First-principles data

tetragonal Pt3Ge [I4/mcm, no. 140], at 9 gigapascals
functional: MS-B86bl
remark: doubtful: the average over energy may be far from the value at the Fermi level itself, and can even change the other way
density of states N(E) averaged over approximately E_F ± 0.4 eV: 0.344 states/eV per atom

orthorhombic TaV3Au8 [Immm, no. 71]
functional: HSE06
density of states N(E) averaged over approximately E_F ± 0.4 eV: 0.344 states/eV per atom
spin polarisation near the Fermi level: -21.47 %
maximum site-projected spin moment: 2.589 μ_B

monoclinic Au6Sn5 [C2/c, no. 15], under biaxial strain of +1.5% in the (001) plane, other dimensions fixed
functional: PBEsol
remark: doubtful: the k-mesh, or the interpolation on it, may be too coarse
density of states N(E) averaged over approximately E_F ± 0.4 eV: 0.388 states/eV per atom

tetragonal YMn2C2 [I4/mmm, no. 139], (110)-layered antiferromagnetic order
functional: LDA
density of states N(E) averaged over approximately E_F ± 0.4 eV: 0.883 states/eV per atom
maximum site-projected spin moment: 0.000 μ_B

Sc3Al [Pm-3m]
functional: PBEsol
density of states N(E) averaged over approximately E_F ± 0.4 eV: 1.270 states/eV per atom

orthorhombic ordered Hf0.25Zr0.25Ti0.5NbGe [Amm2, no. 38], +2% axial strain in the [100] direction
functional: vdW-DF2
density of states N(E) averaged over approximately E_F ± 0.4 eV: 0.597 states/eV per atom

rhombohedral MgCd2Sn2Se5 [R3m, no. 160], ordered R3m structure with 30% unlike-atom pairs
functional: optPBE-vdW
density of states N(E) averaged over approximately E_F ± 0.4 eV: 0.071 states/eV per atom

trigonal ordered Hf0.5Zr0.5Fe2 [P-3m1, no. 164]
functional: OFR2
density of states N(E) averaged over approximately E_F ± 0.4 eV: 0.705 states/eV per atom
spin polarisation near the Fermi level: -8.43 %
maximum site-projected spin moment: 2.224 μ_B

orthorhombic Fe5Ge2 [Ibam, no. 72], -1% isotropic strain within the (001) plane
functional: HSE06
density of states N(E) averaged over approximately E_F ± 0.4 eV: 0.366 states/eV per atom
spin polarisation near the Fermi level: -35.26 %
maximum site-projected spin moment: 2.909 μ_B

orthorhombic NbNi2Al8 [Immm, no. 71], +1.5% isotropic strain within the (100) plane
functional: r2SCAN+rVV10
remark: doubtful: the average over energy may be far from the value at the Fermi level itself, and can even change the other way
density of states N(E) averaged over approximately E_F ± 0.4 eV: 0.293 states/eV per atom

tetragonal In5AlP2As4 [P4mm, no. 99]
functional: WC
density of states N(E) averaged over approximately E_F ± 0.4 eV: 0.453 states/eV per atom

NbMoC2 [P-6m2]
functional: HSE06
density of states N(E) averaged over approximately E_F ± 0.4 eV: 0.408 states/eV per atom

tetragonal NbAu6Ni [P4/mmm, no. 123]
functional: vdW-DF2
density of states N(E) averaged over approximately E_F ± 0.4 eV: 1.454 states/eV per atom

tetragonal ordered Sc4RuZn0.5Hg0.5 [I4/mmm, no. 139]
functional: PBEsol
remark: doubtful
density of states N(E) averaged over approximately E_F ± 0.4 eV: 1.102 states/eV per atom

monoclinic Mn6Fe3Co2Ni [Cm, no. 8], under biaxial strain of +1.5% in the (001) plane, other dimensions fixed
functional: PBEsol
density of states N(E) averaged over approximately E_F ± 0.4 eV: 1.380 states/eV per atom
E_strain: 9.865 meV atom⁻¹
mean in-plane stress σ_∥ (positive = tensile): 9.936 GPa

trigonal Ga3Al5N7P [P3m1, no. 156], [1-100]–[0001] shear strain: +2.25%
functional: TM
density of states N(E) averaged over approximately E_F ± 0.4 eV: 0.062 states/eV per atom

V2P [Pnma]
functional: PBEsol+SOC
density of states N(E) averaged over approximately E_F ± 0.4 eV: 0.823 states/eV per atom

orthorhombic SnPtS2Te2 [Imm2, no. 44], uniaxial ε_[010] = +2%, ε_⊥ = 0
functional: WC
density of states N(E) averaged over approximately E_F ± 0.4 eV: 0.249 states/eV per atom

monoclinic MnSnSe4 [P2/m, no. 10], up-up-down-down magnetic structure
functional: rVV10
density of states N(E) averaged over approximately E_F ± 0.4 eV: 0.386 states/eV per atom
maximum site-projected spin moment: 2.836 μ_B

trigonal TaSn3SSe7 [P3m1, no. 156], +1% isotropic strain within the (0001) plane
functional: r2SCAN+D3(BJ)
density of states N(E) averaged over approximately E_F ± 0.4 eV: 0.218 states/eV per atom
E_strain: 2.274 meV atom⁻¹
mean in-plane stress σ_∥ (positive = tensile): 1.408 GPa

tetragonal Co9B2Ge4 [I-42m, no. 121], uniaxial ε_[001] = +4.5%, ε_⊥ = 0
functional: PBEsol
density of states N(E) averaged over approximately E_F ± 0.4 eV: 0.894 states/eV per atom
spin polarisation near the Fermi level: -25.69 %
maximum site-projected spin moment: 0.637 μ_B
E_strain: 17.82 meV atom⁻¹
uniaxial normal stress (compression negative): 12.19 GPa

monoclinic NbTe3 [P21/m, no. 11]
functional: rev-vdW-DF2
density of states N(E) averaged over approximately E_F ± 0.4 eV: 0.559 states/eV per atom

trigonal ordered Hf0.75Zr0.25Sb0.5As0.5 [P-3m1, no. 164], ordered P-3m1 structure with 20% unlike-atom pairs
functional: optPBE-vdW
density of states N(E) averaged over approximately E_F ± 0.4 eV: 0.294 states/eV per atom

trigonal PbSi5Ge6 [P3m1, no. 156], at 0.5 gigapascals
functional: BEEF-vdW
density of states N(E) averaged over approximately E_F ± 0.4 eV: 0.173 states/eV per atom

Cr2TiW2N5 [P3m1], P3m1 order with 10% unlike pairs
functional: BEEF-vdW
density of states N(E) averaged over approximately E_F ± 0.4 eV: 0.610 states/eV per atom
spin polarisation near the Fermi level: 31.33 %
maximum site-projected spin moment: 1.252 μ_B

trigonal Ni5Ag3In4 [P3m1, no. 156]
functional: v2-sregTM
density of states N(E) averaged over approximately E_F ± 0.4 eV: 0.608 states/eV per atom

monoclinic Pt16ZrBi [C2/m, no. 12]
functional: HSEsol
density of states N(E) averaged over approximately E_F ± 0.4 eV: 0.679 states/eV per atom

orthorhombic NiPdIn2 [Pmm2, no. 25], under biaxial strain of +1% in the (001) plane, other dimensions fixed
functional: GAM
density of states N(E) averaged over approximately E_F ± 0.4 eV: 0.455 states/eV per atom
E_strain: 2.334 meV atom⁻¹
mean in-plane stress σ_∥ (positive = tensile): 2.357 GPa

rhombohedral Hf3Nb2O10 [R-3m, no. 166]
functional: PBEsol
remark: doubtful: the average over energy may be far from the value at the Fermi level itself, and can even change the other way
density of states N(E) averaged over approximately E_F ± 0.4 eV: 0.613 states/eV per atom

monoclinic Ge3Hg3Se5Te [C2/m, no. 12]
functional: r2SCAN
density of states N(E) averaged over approximately E_F ± 0.4 eV: 0.247 states/eV per atom

tetragonal Rb2NiF5 [P4/mmm, no. 123], FM state
functional: WC
density of states N(E) averaged over approximately E_F ± 0.4 eV: 0.212 states/eV per atom
spin polarisation near the Fermi level: 11.20 %
maximum site-projected spin moment: 0.095 μ_B

monoclinic ordered NbHfS3.5Te0.5 [Pm, no. 6]
functional: rVV10
density of states N(E) averaged over approximately E_F ± 0.4 eV: 0.629 states/eV per atom
G_Hill: 17.06 GPa
E_Hill: 45.16 GPa
Poisson's ratio from the Hill-averaged bulk and shear moduli: 0.324